Simulation summary

(101) surface of α-cristobalite SiO₂ with 4.9 Q³ silanols per nm², reaction O-H* + Al(OiPr)3 → O-Al(OiPr)2* + iPrOH (first ligand exchange), 1.63 nm² surface cell | r2SCAN+rVV10 | newly formed Al–O bond distance in the final state: 1.72 Å